{"formula": "one gold atom adsorbed on a 1T-phase SnS2 monolayer", "xc": "transition-state theory on rev-vdW-DF2 with r2SCAN+rVV10's prefactor", "remark": "the same calculation in r2SCAN+rVV10 missed its lab check on barriers", "rate constant k_hop(25 °C) per path, easiest direction [s⁻¹]": 310, "rate constant k_hop(100 °C) per path, easiest direction [s⁻¹]": 36000, "rate constant k_hop(250 °C) per path, easiest direction [s⁻¹]": 8.3e+06, "rate constant k_hop(400 °C) per path, easiest direction [s⁻¹]": 1.7e+08}
{"formula": "single iron atom on the (100) face of gold", "xc": "transition-state theory on PBEsol with r2SCAN+rVV10's prefactor", "remark": "the same calculation in r2SCAN+rVV10 missed its lab check on barriers", "rate constant k_hop(25 °C) per path, easiest direction [s⁻¹]": 8.2e-08, "rate constant k_hop(100 °C) per path, easiest direction [s⁻¹]": 0.00079, "rate constant k_hop(250 °C) per path, easiest direction [s⁻¹]": 28, "rate constant k_hop(400 °C) per path, easiest direction [s⁻¹]": 9400}
{"formula": "single Ge adatom on uncoated InP(110)", "xc": "transition-state theory on rev-vdW-DF2 with r2SCAN+rVV10's prefactor", "remark": "the same calculation in r2SCAN+rVV10 missed its lab check on barriers; a lower route may have been missed", "rate constant k_hop(25 °C) per path, easiest direction [s⁻¹]": 1.4e+06, "rate constant k_hop(100 °C) per path, easiest direction [s⁻¹]": 2.6e+07, "rate constant k_hop(250 °C) per path, easiest direction [s⁻¹]": 7.3e+08, "rate constant k_hop(400 °C) per path, easiest direction [s⁻¹]": 4.6e+09}
{"formula": "single hydrogen atom on the (0001) face of rhenium", "xc": "transition-state theory on RPBE with r2SCAN+rVV10's prefactor", "remark": "the same calculation in r2SCAN+rVV10 missed its lab check on barriers", "rate constant k_hop(25 °C) per path, easiest direction [s⁻¹]": 1.5e+10, "rate constant k_hop(100 °C) per path, easiest direction [s⁻¹]": 6.2e+10, "rate constant k_hop(250 °C) per path, easiest direction [s⁻¹]": 3.1e+11, "rate constant k_hop(400 °C) per path, easiest direction [s⁻¹]": 7.8e+11}
{"formula": "single tantalum atom on the (111) face of rhodium", "xc": "transition-state theory on RPBE with PBEsol's prefactor", "remark": "the same calculation in r2SCAN+rVV10 missed its lab check on barriers", "rate constant k_hop(25 °C) per path, easiest direction [s⁻¹]": 720000, "rate constant k_hop(100 °C) per path, easiest direction [s⁻¹]": 1.5e+07, "rate constant k_hop(250 °C) per path, easiest direction [s⁻¹]": 4.5e+08, "rate constant k_hop(400 °C) per path, easiest direction [s⁻¹]": 3e+09}
{"formula": "single adatom of Co on Mo(110) with one quarter of its top-layer sites taken by Bi", "xc": "transition-state theory on r2SCAN+rVV10", "remark": "not checked against measurements; a lower site may have been missed; the adatom is metastable, as it's lower once it enters or rearranges the surface; functionals disagree on its spin; the added element's arrangement is assumed", "rate constant k_hop(25 °C) per path, easiest direction [s⁻¹]": 0.00084, "rate constant k_hop(100 °C) per path, easiest direction [s⁻¹]": 1.2, "rate constant k_hop(250 °C) per path, easiest direction [s⁻¹]": 5100, "rate constant k_hop(400 °C) per path, easiest direction [s⁻¹]": 520000}
{"formula": "single vanadium atom on the (100) face of copper", "xc": "transition-state theory on RPBE with r2SCAN+rVV10's prefactor", "remark": "the same calculation in r2SCAN+rVV10 missed its lab check on barriers", "rate constant k_hop(25 °C) per path, easiest direction [s⁻¹]": 75000, "rate constant k_hop(100 °C) per path, easiest direction [s⁻¹]": 2.6e+06, "rate constant k_hop(250 °C) per path, easiest direction [s⁻¹]": 1.4e+08, "rate constant k_hop(400 °C) per path, easiest direction [s⁻¹]": 1.4e+09}
{"formula": "a single Nb adatom on TiN(111), with a full layer of O in the places of the next N", "xc": "transition-state theory on rev-vdW-DF2 with r2SCAN+rVV10's prefactor", "remark": "the same calculation in r2SCAN+rVV10 missed its lab check on barriers; an idealized termination", "rate constant k_hop(25 °C) per path, easiest direction [s⁻¹]": 6.3e-15, "rate constant k_hop(100 °C) per path, easiest direction [s⁻¹]": 1.8e-09, "rate constant k_hop(250 °C) per path, easiest direction [s⁻¹]": 0.0030, "rate constant k_hop(400 °C) per path, easiest direction [s⁻¹]": 8.3}